First-principles data

* KSiH3 in P2_1/m, #11: PET-OMAD-S (machine-learned potential) formation energy -0.2 eV per atom
* Ir2TaSc in Pm, #6: SevenNet-l3i5 (machine-learned potential) formation energy -0.8 eV per atom
* ThLiNSe in R-3m, #166: PBEsol volume 19 Å³ per atom
* AlBaP2O8 in P-3m1, #164: LDA (remark: without LO-TO splitting) highest zone-center phonon frequency 1083 cm⁻¹
* InHg2CuSe4 in Cm, #8: WC (remark: doubtful: it includes the strain energy of another functional's geometry) formation energy -0.3 eV per atom
* AlLaS2 in Pmn2_1, #31: r2SCAN volume 22 Å³ per atom
* BaO in F-43m, #216: PET-OMAD-S (machine-learned potential) shear modulus (Hill average) 3.01 GPa, Young's modulus (Hill average) 8.85 GPa, energy relative to the rocksalt structure 63.76 meV/atom, Poisson's ratio (Hill average) 0.470, longitudinal speed of sound in a polycrystal 3.303 km/s, transverse speed of sound in a polycrystal 0.779 km/s [measured: BaO (rock salt, Fm-3m): shear modulus = 35.55 GPa (single crystal, 298 K, Hill average from single-crystal constants, ultrasonic pulse), Poisson's ratio = 0.297 (298 K, adiabatic, Hill average of single-crystal constants, ultrasonic pulse), longitudinal speed of sound = 4.523 km/s (298 K, adiabatic, Hill average of single-crystal constants, ultrasonic pulse), transverse speed of sound = 2.43 km/s (polycrystal)]
* CrBa2SbO6 in Fm-3m, #225: HSE06 mean electron effective mass 0.49 electron masses
* SrO2 in Immm, #71: r2SCAN formation energy -2.1 eV per atom [measured: SrO2 (I4/mmm): formation enthalpy = -641.42 kJ/mol (298 K)]
* Cu5Ag in P4/mmm, #123: rev-vdW-DF2 density of states within about 0.2 eV of the Fermi level 0.304 states/eV per atom
* ZnBeO2 in I-42d, #122: HSE06 theoretical smallest direct gap 4.569 eV
* L10 CuAu, +1% uniaxial strain along [110]: HSE06 density of states within about 0.2 eV of the Fermi level 0.224 states/eV per atom, mean Fermi velocity 11.47 10⁵ m/s, energy relative to the unstrained cell 0.589 meV/atom, uniaxial stress, positive in tension 1.252 GPa
* GaInZn2Ag4 in Cmmm, #65, -0.75% uniaxial strain along [001]: r2SCAN (remark: without LO-TO splitting) highest zone-center phonon frequency 171 cm⁻¹
* ZnCuLa2 in Pmm2, #25: PET-OMat-S (machine-learned potential) shear modulus (Hill average) 14.61 GPa, Young's modulus (Hill average) 38.30 GPa, Poisson's ratio (Hill average) 0.311, longitudinal speed of sound in a polycrystal 2.819 km/s, transverse speed of sound in a polycrystal 1.476 km/s, elastic Debye temperature 167.7 K
* In3SbTe2 in Immm, #71: PET-OMAD-S (machine-learned potential) volume 28 Å³ per atom
* Ge2Si3C2 in R3m, at 4 GPa: LDA density of states within about 0.4 eV of the Fermi level 0.148 states/eV per atom
* BeSiAs2 in Pna2_1, #33: SevenNet-0 (machine-learned potential) (remark: without LO-TO splitting) highest zone-center phonon frequency 447 cm⁻¹
* ZnHg3S2Te2 in Pmm2, #25, -1.2% biaxial strain in the (001) plane: r2SCAN+D3(BJ) energy relative to the unstrained cell 1.207 meV/atom, mean in-plane stress, positive in tension -0.574 GPa
* ordered Ga0.5Al0.5P in Pmm2, #25: PBEsol static dielectric constant 12
* PtIr5 in Cmmm, #65, +2% biaxial strain in the (001) plane: PET-MAD-S 1.6 (machine-learned potential) lowest optical phonon at the zone centre (negative if imaginary) 75.24 cm⁻¹
* MgGa4As4Se in R3m: TPSS hole mass (harmonic mean over directions) 0.109 m_e
* RhRbO2 in R-3m, #166: PBEsol static dielectric constant 11
* Mo2Si in I4/mcm, #140: r2SCAN+SOC volume 14 Å³ per atom
* WNb2CN2 in Pm, #6: r2SCAN+SOC density of states within about 0.4 eV of the Fermi level 0.162 states/eV per atom